Cu2NiZrO4 in P2/m
functional: DFT-r2SCAN
maximum local spin moment: 1.651 μB

KTaN₂ in I4̄2d
functional: DFT-PBEsol
remark: without LO-TO splitting
highest Γ-point phonon frequency: 1024 1/cm